Computed values

NaBe$_{4}$Sb$_{3}$ (sodium beryllium antimonide) (R$\bar{3}$m) was studied in r2SCAN meta-GGA, where its DOS within ~0.2 eV of E$_{F}$ equals 0.085 states/eV per atom.
RuCu3Al4 (P4/mmm) was studied in DFT-LDA, where its DOS within ~0.2 eV of E$_{F}$ equals 0.270 states/eV per atom.
AsSb (P6$_{3}$/mmc) was studied in DFT-LDA, where its DOS within ~0.2 eV of E$_{F}$ equals 0.452 states/eV per atom and its Fermi velocity averaged over the Fermi surface equals 9.486 10⁵ m/s.
Pd4AuIn (C2/m) was studied in vdW-DF-C09, where its DOS within ~0.2 eV of E$_{F}$ equals 0.442 states/eV per atom.
Within MS-B86bl, intermetallic Mn$_{2}$RuGa (P4/mmm) (in the Mn$_{2}$FeGa lattice) is found to have a DOS within ~0.2 eV of E$_{F}$ of 0.710 states/eV per atom, a Fermi velocity averaged over the Fermi surface of 3.183 10⁵ m/s, a spin polarization near E$_{F}$ of 18.89 % and a highest spin moment of any atom of 3.053 Bohr magnetons.
intermetallic Rh$_{4}$AgCu (Amm2) was studied in r2SCAN meta-GGA, where its DOS within ~0.2 eV of E$_{F}$ equals 1.587 states/eV per atom, its arithmetic mean of the Voigt and Reuss shear moduli equals 64.83 GPa, its Hill Young's modulus E$_{H}$ equals 176.7 GPa, its isotropic Poisson ratio (VRH) equals 0.362, its longitudinal wave speed c$_{L}$ in a polycrystal equals 5.109 km/s and its transverse acoustic velocity v$_{T}$ in polycrystalline form equals 2.373 km/s.
intermetallic Nb$_{2}$CoCu (I4/mmm) (uniaxial [110] strain of +1.5%) was studied in r2SCAN meta-GGA, where its DOS within ~0.2 eV of E$_{F}$ equals 0.885 states/eV per atom, its strain energy per atom equals 2.529 meV per atom and its applied uniaxial stress (σ > 0 for tension) equals 3.549 GPa.
Fe2S2SeTe (Pm, no. 6) was studied in LAK, where its DOS within ~0.2 eV of E$_{F}$ equals 0.108 states/eV per atom.
Ta2Ir5Co (Amm2) (+1% biaxial strain in the (001) plane) was studied in r2SCAN meta-GGA, where its DOS within ~0.2 eV of E$_{F}$ equals 0.443 states/eV per atom, its strain energy per atom equals 5.864 meV per atom and its mean in-plane stress σ$_{∥}$ (positive = tensile) equals 6.452 GPa.
Within PBEsol+SOC, intermetallic URuGa$_{5}$ (P4/mmm) (remark: not the ground state; doubtful) is found to have a DOS within ~0.2 eV of E$_{F}$ of 0.931 states/eV per atom, a highest spin moment of any atom of 0.645 Bohr magnetons and a maximum on-site orbital magnetic moment (absolute value) of 0.583 Bohr magnetons.
Within HISS, SrCa4Ag5 (P4/mmm) (+1% biaxial strain in the (001) plane) is found to have a DOS within ~0.2 eV of E$_{F}$ of 0.582 states/eV per atom.
Within DFT (PBEsol), Sn$_{4}$FeAl$_{2}$O (tin iron aluminum oxide) (P$\bar{3}$m1) is found to have a DOS within ~0.2 eV of E$_{F}$ of 0.616 states/eV per atom, a spin polarization near E$_{F}$ of -17.78 % and a highest spin moment of any atom of 1.931 Bohr magnetons.
intermetallic LaFeCuAl$_{5}$ (Imm2) (+2.25% shear deformation between [001] and [010]) was studied in HSE06 hybrid DFT, where its DOS within ~0.2 eV of E$_{F}$ equals 0.334 states/eV per atom, its strain energy per atom equals 1.541 meV per atom and its shear stress τ equals 1.264 GPa.
Ta$_{3}$WGe$_{3}$ (tantalum tungsten germanide) (R3m) was studied in DFT (PBEsol) (remark: doubtful), where its DOS within ~0.2 eV of E$_{F}$ equals 0.829 states/eV per atom.
Sb3Ga2N5 (I-4m2) was studied in r2SCAN meta-GGA, where its DOS within ~0.2 eV of E$_{F}$ equals 0.188 states/eV per atom.
Within rSCAN, TiRu$_{3}$CN$_{3}$ (P3m1) (in the TiNb$_{3}$CN$_{3}$ lattice) is found to have a DOS within ~0.2 eV of E$_{F}$ of 0.772 states/eV per atom.
Within SG4, Sr$_{3}$Li$_{4}$Si$_{2}$ (strontium lithium silicide) (C2/m) is found to have a DOS within ~0.2 eV of E$_{F}$ of 0.406 states/eV per atom.
Within DFT (PBEsol), ZrNi$_{2}$Sb (zirconium nickel antimonide) (P6$_{3}$/mmc) is found to have a DOS within ~0.2 eV of E$_{F}$ of 0.743 states/eV per atom, an arithmetic mean of the Voigt and Reuss shear moduli of 68.98 GPa, a Hill Young's modulus E$_{H}$ of 181.6 GPa, an elastic stiffness c11 of 269.8 GPa, an elastic stiffness c12 of 147.6 GPa and an elastic stiffness c13 of 109.3 GPa.
LuMnOTe$_{2}$ (C2/m) was studied in r2SCAN meta-GGA, where its DOS within ~0.2 eV of E$_{F}$ equals 0.224 states/eV per atom, its spin polarization near E$_{F}$ equals 65.32 % and its highest spin moment of any atom equals 4.234 Bohr magnetons.
Within DFT (PBEsol), intermetallic CaMg$_{2}$Co (Cmcm) (in the CaMg$_{2}$Ir lattice) is found to have a DOS within ~0.2 eV of E$_{F}$ of 0.703 states/eV per atom.
intermetallic LaNiGa$_{3}$ (I4mm) was studied in mBEEF, where its DOS within ~0.2 eV of E$_{F}$ equals 0.478 states/eV per atom.
Within MS0, intermetallic Co$_{3}$Pt$_{5}$ (Pmm2) is found to have a DOS within ~0.2 eV of E$_{F}$ of 0.869 states/eV per atom, a spin polarization near E$_{F}$ of -9.92 % and a highest spin moment of any atom of 2.094 Bohr magnetons.
RuGe (ruthenium germanide) (P6/mmm) was studied in r2SCAN meta-GGA, where its DOS within ~0.2 eV of E$_{F}$ equals 1.167 states/eV per atom, its arithmetic mean of the Voigt and Reuss shear moduli equals 43.50 GPa, its Hill Young's modulus E$_{H}$ equals 121.0 GPa, its elastic stiffness c11 equals 236.4 GPa, its elastic stiffness c12 equals 211.2 GPa and its elastic stiffness c13 equals 112.9 GPa.
Within DFT-LDA, RhSi$_{2}$ (rhodium silicide) (Fm$\bar{3}$m) is found to have a DOS within ~0.2 eV of E$_{F}$ of 0.327 states/eV per atom and a Fermi velocity averaged over the Fermi surface of 8.247 10⁵ m/s.